Simulation summary

According to r2SCAN+rVV10, TeEt2 adsorbed on bare Cu(111) (undissociated, 1.14 molecules/nm²) has a shortest adsorbate–surface Te–Cu distance of 2.56 Å and a maximum change in Te–C bond length upon adsorption of 0.035 Å.
At the RPBE on r2SCAN geometries level, migration of the Ta interstitial in cubic HfN (hafnium(III) nitride) in Fm-3m (remark: not checked against measurements) shows a barrier to long-range 3D migration of 1.61 eV and an E_sol of Ta at the highest saddle point (μ_Ta = E_bulk) of 12.71 eV.
At the r2SCAN on HSE06 geometries level, a F-on-O substitution complexed with an As-on-Si substitution in α-quartz silicon(IV) oxide in P3221 (charge +1, spin 1/2, about C1 symmetry, nucleus: F with 1 Si at 1.58 Å, part of the defect, 2.97 Å from the atom with the most spin) (remark: this charge is never the stable one; in a test radical the isotropic part was over 25% off the all-electron value) shows an a_iso(¹⁹F) of 12.7 MHz and an anisotropic ¹⁹F hyperfine constant b (A∥ = a + 2b) of 2.83 MHz.
According to rev-vdW-DF2, Sn in place of one Ru atom 1.3 Å below the Al-terminated RuAl(100) surface (remark: metastable, as the impurity lies lower away from the site) has a height h of Sn above the top atoms of the bare surface of -1.40 Å, an off-centre displacement of the tin atom of 0.14 Å, a distance between Sn and the closest Al atom of 2.74 Å, a distance between Sn and the closest Ru atom of 2.79 Å, a Bader net atomic charge Q(Sn) of -0.46 e and a maximum atomic displacement d_max in the host of 0.35 Å.